Within HSE06 on r2SCAN+rVV10 geometries, vacancy-compensated Y-doped Pca2₁ ZrO2, Y on 12.5% of cation sites and vacancies on 3.12% of O sites (clamped to the polar phase's (001) plane at 0% biaxial strain, in its own lowest orientation, one quasi-random Zr28Y4O62 cell) (remark: not checked against measurements) is found to have a calculated VBM–CBM gap (counting any defect levels) of 5.0 eV. Cd_Al in tetragonal InAlP2 [P-4m2] was studied in r²SCAN, where its closest cadmium–phosphorus distance, charge state 0 equals 2.53 Å, its Cd off-site displacement, q = 0 equals 0.03 Å, its closest cadmium–phosphorus distance, charge state -1 equals 2.55 Å and its Cd off-site displacement, q = -1 equals 0.01 Å. C on O's site next to Y on Zr's site in monoclinic ZrO2 [P21/c] (charge +2, spin 1/2, on the O site with 3 Zr at a mean 2.09 Å, about C1 symmetry, nucleus: Y with 6 O at 2.15 to 2.30 Å and 1 C at 2.67 Å, part of the defect, 2.67 Å from the atom with the most spin) was studied in PBEsol on HSE06 geometries (remark: the isotropic part lacks core polarization), where its isotropic part of the ⁸⁹Y hyperfine tensor equals 1.40 MHz and its Y-89 axial HFCC b (A∥ = a_iso + 2b) equals -0.26 MHz. The reaction WF6 → WF5* + F* (dissociative adsorption) on bare α-quartz SiO2(0001), closed by siloxane bridges (1.44 nm² cell) was studied in r2SCAN+rVV10, where its change in the slab's outward dipole per supercell on going from the initial surface to the saddle point equals -0.18 e Å. Within PBE0-D3(BJ)//ωB97X-D3(BJ), gaseous Co(EtCp)F⁺ (triplet, cation of: (ethylcyclopentadienyl)fluorocobalt) (remark: a ground state's spin is unsure) is found to have an E(singlet) − E(triplet) of 0.16 eV and an E_elec(S = 2) − E_elec(S = 1) of 0.15 eV. Within PBEsol, the cubic TiN(243) surface [Fm-3m] (unreconstructed, vicinal to Ti-ended (111), lowest-energy edge termination in PBEsol at midway chemical potentials, whose least coordinated atom is Ti with 3 neighbours, with 1 more N atom per period than the crystal and its terraces would have) (remark: not checked against measurements) is found to have a work function Φ of 4.0 eV. As measured, TiN (Fm-3m) has a work function of 4.7 eV. Within PW6B95-D3(BJ)//ωB97X-D3(BJ), the reactant complex of the gas-phase insertion MoHCp(CO)3 + SiH2 → Mo(SiH3)Cp(CO)3 (singlet) (remark: not checked against measurements) is found to have a H − H(separated reactants) at 298 K of -70.4 kJ/mol. the gas-phase abstraction Rh(EtCp)(cod) + H → Rh(cyclo[C(CHCH3)CHCHCHCH])(cod) + H2 (cod: 1,5-cyclooctadiene) was studied in ωB97M-V//ωB97X-D3(BJ) (remark: this method missed its lab check on transition metals' reaction enthalpies), where its ΔH of reaction at 298 K equals -58.7 kJ/mol, its Gibbs free energy of reaction at 100 °C and 1 bar equals -69.4 kJ/mol, its Gibbs free energy of reaction at 200 °C and 1 bar equals -72.2 kJ/mol, its Gibbs free energy of reaction at 300 °C and 1 bar equals -75.2 kJ/mol and its Gibbs free energy of reaction at 400 °C and 1 bar equals -78.2 kJ/mol. a near-interface Si dangling bond with three C back-bonds at nitrided SiO2 on polar-face 4H-SiC (0.7 Å into the 4H-SiC from interface 1, the Si face, (0001), of 4H-SiC against nitrided SiO2, total charge 0, reaction: Si-H → H in one of that atom's back bonds) was studied in r2SCAN + harmonic transition-state theory (remark: one path at one site in one model; only H's modes are counted; no tunnelling; the same calculation in HSE06 missed its lab check), where its forward H/D kinetic isotope effect at 125 °C equals 1.9 and its forward H/D kinetic isotope effect at 400 °C equals 1.6. Within LDA, Pca2₁ HfO2 with 12.5% Ce on the cation sites ((111) film at 0% biaxial strain, one quasi-random Hf28Ce4O64 cell, uniform polarization reversal with oxygen crossing the cation planes, through Pbcm) (remark: not checked against measurements) is found to have a polarisation switching barrier of 166.0 meV per formula unit, an energy offset of the reversed-polarization state from the starting state, without dopant migration of -0.3 meV per formula unit and a ½ΔP on switching, c-axis component of 71.6 μC/cm2. An added Cl atom in Al3Hf [I4/mmm] (having taken the site of one Al, which it pushed off, D022 structure) was studied in r²SCAN, where its off-site displacement of Cl relative to the nearest Al site of the defect-free lattice equals 0.01 Å. dissociation of adsorbed TaCl into adsorbed Ta and Cl on Si-terminated TaSi2(10-12) precovered with 15.7 Si per nm² (1.53 nm² cell) was studied in optB88-vdW//rev-vdW-DF2 (remark: this method puts whole depositions too far uphill; an adsorbed state may be short-lived; the surface itself rearranges; the layer rearranges into a lower form than its reference; the layer has a lower arrangement that the search missed; the layer is metastable), where its energy change of the surface reaction, each species adsorbed on its own equals 0.74 eV. Sn migration by the vacancy mechanism in V2N [P-31m] (on V's site, paired with a vacancy of V) was studied in PBEsol on r2SCAN geometries (remark: not checked against measurements; the host rearranges differently round the pair and the lone vacancy), where its impurity–vacancy binding energy (positive if attractive) equals 1.41 eV. C trapped at a vacancy of B in ZrB2 [P6/mmm] was studied in r2SCAN+rVV10 on rescaled r2SCAN geometries (remark: not checked against measurements), where its common logarithm of the vacancy content per matrix atom that puts half of the C in C–vacancy complexes at 100 °C equals -82.3, its common logarithm of the vacancy content per matrix atom that puts half of the C in C–vacancy complexes at 400 °C equals -45.7 and its common logarithm of the vacancy content per matrix atom that puts half of the C in C–vacancy complexes at 800 °C equals -28.8. A Hf atom (bonded to 7 O at 2.02 to 2.31 Å; 6.5 Å from the defect's centre; 4.1 Å into the monoclinic HfO2 from the interface) at interstitial H (charge +1; 0.2 Å into the monoclinic HfO2 from the interface) in a stack of monoclinic HfO2(001) film on an amorphous SiO2 substrate was studied in r2SCAN ΔSCF on HSE06 geometries (remark: atoms' shifts narrowly missed their lab check; one small model of the interface; the frozen core made Hf's shifts 21% too large in test molecules), where its Hf 4f XPS chemical shift from the mean line inside the monoclinic HfO2 layer of the defect-free stack equals 0.10 eV. The C_As–Si_B pair in cubic BAs (charge 0, C3v symmetry, local vibrational mode: the highest of 9) was studied in r²SCAN, where its proportion of the vibrational mode's kinetic energy localised on the carbon of the defect equals 0.68, its proportion of the vibrational mode's kinetic energy localised on the silicon of the defect equals 0.07, its squared amplitude of the normalized mass-weighted eigenvector on a B atom 1.72 Å from the defect C, largest of 3 such values equals 0.07, its kinetic energy fraction of the mode localized on the 2nd largest contributor of the 3 B neighbors at 1.72 Å from the defect C equals 0.07, its mode KE fraction on one B at 1.72 Å from defect C (3rd highest of 3 values) equals 0.07 and its angle of the mode eigenvector to a ⟨111⟩ axis at the defect's carbon atom equals 0 degrees. Within PBEsol on HSE06 geometries, Li_Ga in monoclinic Ga2O3 (charge +1, spin 3/2, on the Ga site with 4 O at a mean 1.84 Å, about Cs symmetry, nucleus: Ga with 6 O at 1.93 to 2.06 Å, 2.03 Å from the atom with the most spin, mean of 2 alike) (remark: the ground state is unsure; the isotropic part lacks core polarization) is found to have an A_iso(⁶⁹Ga) of -24.6 MHz and a dipolar hyperfine coupling T(⁶⁹Ga) (A∥ = A_iso + 2T) of -0.24 MHz. Within a mean-field microkinetic model on rev-vdW-DF2 (worse than guessing on published processes), thermal ALD of Ru on Ru(10-15) from Ru(EtCp)(dmpd), then H2 (doses: 10 Pa for 2 s then 100 Pa for 10 s, with 5 s purges, dmpd: 2,4-dimethylpentadienyl) (remark: this model missed its lab check; every site acts as a step edge in the model; the precursor already loosens a ligand as it lands; the model has no sink for the precursor's carbon, so any that stays limits growth; no growth of Ru, with solid C favoured; that may be false, as this functional puts deposition too far uphill; not yet steady) is found to have a net areal density of Ru atoms added per cycle at 200 °C of 0.0096 atoms/nm². Within ωB97X-D3(BJ), the gas-phase ligand substitution of ReF6 with SiH3N(CH3)2, giving Re(N(CH3)2)F5 and releasing SiH3F is found to have a Re-N bond length in the first product (bond formed by the reaction) of 1.89 Å, a Mayer bond order between the newly bonded Re and N atoms in the first product of 1.39, a Hirshfeld charge q(Re) in the first product of 0.80 e, a Si-F distance (new bond, second product) of 1.61 Å, a second-product Mayer bond order for the newly created Si–F bond of 1.06 and a Hirshfeld atomic charge of Si in the second reaction product of 0.43 e. Within PBEsol on r2SCAN geometries, Zr on Ti's site in TiB2 [P6/mmm] (remark: not checked against measurements; may not be converged with the cell's size) is found to have a solution energy of Zr relative to bulk Zr and bulk Ti of 0.71 eV. the reaction Rh(EtCp)(cod)* → Rh(EtCp)* + cod* on Rh(111) precovered with 1.3 (EtCp) per nm² (1.57 nm² cell, cod: 1,5-cyclooctadiene) was studied in optB88-vdW//rev-vdW-DF2 (remark: the same calculation in rev-vdW-DF2 missed its lab check on clean surfaces' barriers; any barrier to entering the layer is left out; DFT didn't follow the whole path), where its apparent activation energy relative to the gas-phase reactant equals -0.09 eV. Within r2SCAN+rVV10, Zr(NEtMe)4 adsorbed on bare Pd(111) (coverage 0.61 per nm², intact) (remark: this method missed its lab check) is found to have an adsorption energy (negative if bound) of -3.85 eV. Within HSE06+D3(BJ), an S vacancy with added NH near the interface of amorphous Al2O3 on single-layer MoS2 (1.5 Å into the monolayer MoS2 from interface 1) (remark: one site in one model) is found to have a net spin moment, q = 0 of 0.00 μB. Mg diffusion in Mo (bulk) was studied in PBEsol (remark: the same calculation in r2SCAN missed its lab check), where its diffusion barrier of the Mg_MoV_Mo pair equals 1.31 eV. Within r2SCAN+rVV10, Hf0.5Zr0.5O2 (polar orthorhombic, No. 29) doped with Gd on 12.5% of cation sites and F on 6.25% of anion sites (stress-free, one quasi-random Hf14Zr14Gd4O60F4 cell) (remark: not checked against measurements) is found to have an arithmetic mean of the Voigt and Reuss bulk moduli of 210 GPa and a VRH shear modulus of 102 GPa. TiO2 [P42/mnm] (rutile-type structure, in tension along [100], other stresses relaxed) was studied in r²SCAN (remark: past the first instability in r2SCAN), where its transverse strain perpendicular to the loading direction and to [010] at 32.5% tensile strain equals -3.7 % and its transverse strain perpendicular to the loading direction and to [010] at 35% tensile strain equals -3.9 %. The reaction O-SnMe3* + H2O → O-SnMe2(OH)* + CH4 (co-reactant's ligand exchange; following O-H* + SnMe4 → O-SnMe3* + CH4; the grafted Sn is bonded to one O of the surface) on hydroxylated cubic bixbyite In2O3(111) with 3.4 bridging OH groups per nm² (1.78 nm² cell) was studied in transition-state theory on RPBE//r2SCAN+rVV10 (remark: r2SCAN+rVV10 missed its lab check on barriers; a higher saddle may lie on the way; the barrier may be largely the molecule's release from another site), where its log10 of the reaction rate per free site in s⁻¹ from the gas at 1 Torr and 200 °C equals -16.6, its log10 of the reaction rate per free site in s⁻¹ from the gas at 1 Torr and 300 °C equals -13.6, its log10 of the reaction rate per free site in s⁻¹ from the gas at 1 Torr and 400 °C equals -11.4, its log k (base 10, s⁻¹) referenced to the adsorbed state, T = 100 °C equals -15.0, its log k (base 10, s⁻¹) referenced to the adsorbed state, T = 200 °C equals -9.3 and its log k (base 10, s⁻¹) referenced to the adsorbed state, T = 300 °C equals -5.6. Within r2SCAN ΔSCF on r2SCAN+rVV10 geometries, a surface Hf atom (bonded to 6 O, and to O of the adsorbate; 1.6 Å below the adsorbate-free surface's top heavy atom) beside reacted HCOOH (split into CHO2 (on Hf) and H (on N)) on aminated monoclinic HfO2(001) with 3.8 × 10¹⁴ cm⁻² bridging NH2 and 3.8 × 10¹⁴ cm⁻² bridging OH (coverage 0.95 per nm²) (remark: its lab check passed, but had no case like this; the surface is metastable, as it has a lower form; other products may be lower; less sure for a transition metal in a compound) is found to have a ΔBE(Hf 4f7/2) vs. the substrate peak of 0.11 eV, an initial-state Hf 4f7/2 chemical shift referenced to the substrate signal of -0.05 eV and a relaxation contribution to the Hf 4f7/2 chemical shift with respect to the substrate peak of 0.16 eV. B1-phase AlN with Sb occupying 8.33% of cation sites (stress-free, one quasi-random Al44Sb4N48 cell) was studied in PBEsol (remark: the same calculation in r2SCAN+rVV10 missed its lab check), where its ΔE relative to wurtzite equals 331.8 meV per formula unit. An O atom (neighbours Ga at 1.78 Å (which has 4 O), Ga at 1.79 Å (4 O); 3.26 Å from the defect) at an O vacancy (charge 0; the missing O was bonded to 1 In and 2 Ga; nearest metals Ga at 1.4 Å, In at 2.0 Å, Ga at 2.7 Å, Ga at 2.9 Å and Ga at 3.3 Å) in amorphous indium gallium oxide with an atomic In:Ga ratio of 1:5 was studied in HSE06 ΔSCF on r2SCAN geometries (remark: not checked against measurements; a learned potential made the glass), where its ΔE_B(O 1s) with respect to the pristine-film O average equals -1.03 eV. Within r²SCAN, an O atom (bonded to 3 In and 1 Ga; 2.96 Å from the defect) at an O vacancy holding one H (charge +1; as H on metal; the missing O was bonded to 4 In; nearest metals In at 2.0 Å, In at 2.2 Å, In at 2.3 Å, In at 2.6 Å and In at 3.6 Å) in amorphous indium gallium oxide with an atomic In:Ga ratio of 2:1 (remark: such values missed their lab check; a learned potential made the glass) is found to have a ¹⁷O quadrupole coupling constant (C_Q) of 2.06 MHz and a quadrupole asymmetry parameter η of 0.59. borosilicate glass with four B for every 15 Si, containing one interstitial Ir atom (Fermi level at mid-gap) was studied in r2SCAN+rVV10 on r2SCAN geometries (remark: not checked against measurements; the glass is a bond-switching model), where its thermodynamically stable charge state equals 0.00 e.